First-principles data

compound & symmetry & theory & net magnetic moment [μB per atom] \\
\hline
AgAsO5Tc & C2/c & DFT-r2SCAN & 0.00 \\
lanthanum hafnium oxide (LaHfO) & P-3 & DFT-r2SCAN & 0.00 \\